- Mo2W3Nb2 (R3m, no. 160), neutral missing tungsten atom (next to 4 Mo, 4 Nb and 6 W), 28-atom cell, from the pure elements: MACE-MPA-0 (machine-learned potential) formation energy 3.31 eV
- AlCo2Fe3 (P4/mmm, no. 123), neutral missing iron atom (8-fold site), 24-atom cell, from the pure elements: MACE-MPA-0 (machine-learned potential) formation energy 1.70 eV
- demicheleite-(Cl) (bismuth sulfochloride) (Pnma, no. 62), neutral bismuth self-interstitial, 24-atom cell, from the pure elements: r2SCAN+rVV10 (remark: doubtful: it includes the strain energy of another functional's geometry) formation energy 2.65 eV
- ordered ZnS0.6Se0.4 (Cm, no. 8), neutral missing sulfur atom (site 1 of 3), 30-atom cell, from the pure elements: PET-OMAD-S (machine-learned potential) formation energy 3.65 eV
- SnGeSi2O8 (Cmm2), neutral O vacancy (next to 1 Ge and 2 Si), 24-atom cell, from the pure elements: r2SCAN meta-GGA (remark: doubtful: it includes the strain energy of another functional's geometry) formation energy 4.86 eV
- Al7Cu (C2/m, no. 12), neutral missing aluminum atom (site 3 of 4), 24-atom cell, Al-rich: PET-OMat-S (machine-learned potential) formation energy 0.59 eV
- ordered Sn0.25Si0.25Ge0.5 (Pmm2, no. 25), neutral missing germanium atom (next to 2 Ge and 2 Sn), 32-atom cell, from the pure elements: PET-OMAD-S (machine-learned potential) formation energy 1.60 eV
- ordered InP0.75Sb0.25 (I-42m, no. 121), neutral missing phosphorus atom (site 2 of 2), 32-atom cell, from the pure elements: DFT (PBEsol) formation energy 2.17 eV
- Si3CGe2 (P3m1, no. 156), neutral copper at an interstitial site, 36-atom cell, from the pure elements: AM05 (remark: doubtful: it includes the strain energy of another functional's geometry) formation energy -0.61 eV
- ordered In0.5Ga0.5As0.75Sb0.25 (Pm, no. 6), neutral arsenic on the gallium site (next to 4 As), 32-atom cell, from the pure elements: DFT (PBE) formation energy 1.53 eV
- ordered In0.25Ga0.75Se (P3m1, no. 156), neutral missing indium atom, 32-atom cell, from the pure elements: PBE+D3(BJ) formation energy 2.98 eV
- FePt2Ni (P4/mmm), neutral Pt vacancy, 32-atom cell, from the pure elements: DFT (PBEsol) formation energy 2.13 eV